First-principles data

Q: What does DFT (PBEsol) give for VIr2 (space group I41/amd)?
A: The transverse elastic wave velocity in the polycrystal is 3.142 km/s and the elastic Debye temperature θD is 436.1 K.

Task: estimate the HSE06 hybrid DFT result for the (010) face of orthorhombic Ag3AuS2 (space group Ibam) (d_slab = 12.7 Å).
Answer: E_surf 0.15 J/m^2

Q: What does DFT (PBEsol) give for orthorhombic In2HfO5 (space group Cmcm)?
A: The volume per atom is 14.3 Å³ per atom.

Task: estimate the DFT (PBEsol) result for tetragonal Ga5As3Sb2 (space group I-4m2).
Answer: theoretical band gap Eg 0.00 eV
Measurements on GaAs0.6Sb0.4 (alloy, F-43m) find a band gap of 0.95 eV (298 K, E0 transition; flash-evaporated films and bulk samples, optical measurement).